DFT results

According to PET-OMAD-S (machine-learned potential), Ti3Pd in Pm-3n has a longitudinal speed of sound in a polycrystal of 5.557 km/s, a transverse speed of sound in a polycrystal of 2.872 km/s and an elastic Debye temperature of 383.4 K.

According to PBEsol, Ti6PdIn in Pm-3 has a longitudinal speed of sound in a polycrystal of 5.595 km/s, a transverse speed of sound in a polycrystal of 2.845 km/s and an elastic Debye temperature of 373.9 K.

According to PET-OMat-S (machine-learned potential), Ca6TiS8 in Fm-3m has a longitudinal speed of sound in a polycrystal of 6.209 km/s, a transverse speed of sound in a polycrystal of 3.675 km/s and an elastic Debye temperature of 420.3 K.

At the PBEsol level, ScRuGa in Imma shows a longitudinal speed of sound in a polycrystal of 5.605 km/s, a transverse speed of sound in a polycrystal of 2.893 km/s and an elastic Debye temperature of 382.2 K.

According to PBEsol, Cd2MgZn3S6 in P1 has a longitudinal speed of sound in a polycrystal of 4.953 km/s, a transverse speed of sound in a polycrystal of 2.437 km/s and an elastic Debye temperature of 293.2 K.

At the PBEsol level, Na2TiCrS4 in P2/m (remark: doubtful) shows a longitudinal speed of sound in a polycrystal of 5.888 km/s, a transverse speed of sound in a polycrystal of 3.438 km/s and an elastic Debye temperature of 438.4 K.

According to PET-MAD-S 1.6 (machine-learned potential), TaMo2 in Fd-3m has a longitudinal speed of sound in a polycrystal of 5.328 km/s, a transverse speed of sound in a polycrystal of 2.851 km/s and an elastic Debye temperature of 372.2 K.

According to MACE-MPA-0 (machine-learned potential), TiVMoCo in F-43m has a longitudinal speed of sound in a polycrystal of 6.166 km/s, a transverse speed of sound in a polycrystal of 3.086 km/s and an elastic Debye temperature of 430.3 K.

At the SevenNet-l3i5 (machine-learned potential) level, Ni2AlSi in Fm-3m shows a longitudinal speed of sound in a polycrystal of 6.060 km/s, a transverse speed of sound in a polycrystal of 1.755 km/s and an elastic Debye temperature of 264.1 K.

At the PET-OMat-S (machine-learned potential) level, LaCu4In in F-43m shows a longitudinal speed of sound in a polycrystal of 3.966 km/s, a transverse speed of sound in a polycrystal of 2.048 km/s and an elastic Debye temperature of 265.7 K.

At the PET-OMAD-S (machine-learned potential) level, Ta3Ru in Pm-3n shows a longitudinal speed of sound in a polycrystal of 4.725 km/s, a transverse speed of sound in a polycrystal of 2.525 km/s and an elastic Debye temperature of 328.6 K.

According to r2SCAN, Ba2TlInSb2 in Cm has a longitudinal speed of sound in a polycrystal of 3.004 km/s, a transverse speed of sound in a polycrystal of 1.726 km/s and an elastic Debye temperature of 169.0 K.